compound, space group, system, method, remark, total magnetic moment per atom [Bohr magnetons per atom]
Ru2Co2NiAl5, Amm2, "(010) surface, 6.1 Å film", HSE06, -, 0.4
Co7Ga3, C2/m, -, r2SCAN, -, 1.1
(010)-oriented CrIr5 surface, Cmmm, 22.7 Å film, mBEEF, -, 0.2
Sc2ZrCo3, P4/mmm, -, HSE06, -, 0.2
(10-10)-oriented Fe3Sn surface, P63/mmc, 9.3 Å film, PBEsol, -, 1.7
Ti5Co4Al, P4/mmm, "(101) surface, 5.7 Å film", PBEsol, -, 0.2
(10-10)-oriented Pd2NiAu surface, R-3m, 6.4 Å film, HISS, -, 0.4
PrAgPb, P63mc, -, PBEsol+SOC, not the ground state, 0.7